Simulation summary

monoclinic Gd₂HgO₄ (C2/m); hybrid DFT (HSE06); E_f: -2.65 eV atom⁻¹